DFT results

compound  space group  method  formation enthalpy [eV per atom]  lab value
CrWCl₆  P2/m, no. 10  r2SCAN+U+rVV10  -1.25  -
BaCa₂F₆  Immm, no. 71  r2SCAN  -4.17  -
SrSiO₃  Cm, no. 8  r2SCAN  -3.23  SrSiO3 (C2/c): formation enthalpy -1633.9 kJ/mol (298 K)
Sr2Pd3Si  R-3m  r2SCAN  -0.68  -
U₃Sb₂N₂  I4/mmm, no. 139  HSE06  -1.39  -
SrHf(BO₃)₂  R3̄c, no. 167  r2SCAN  -3.20  -
NaAgCO₃  C2/m, no. 12  r2SCAN  -1.36  -
thiospinel CuIr₂S₄  Fd3̄m, no. 227  r2SCAN  -0.49  -
Ga5O6  P21/m  r2SCAN  -1.78  -
TiCrGe  P-62m  r2SCAN+rVV10  -0.46  -
TlOF  Fddd, no. 70  r2SCAN  -1.38  -
PbSc₂O₄  Cmcm, no. 63  r2SCAN  -2.99  -